Computed values

DFT (r2SCAN) predicts that the (10-14) surface of ScTaC2 (R-3m) (slab: large) has a r²SCAN adsorption energy of H of -0.75 eV, a r²SCAN adsorption energy of Cl of -0.83 eV and an E_ads(H) − E_ads(Cl) (r2SCAN) of 0.07 eV. DFT (r2SCAN) gives the (10-14) surface of HfWC2 (R-3m) a specific surface energy of 1.55 J/m2.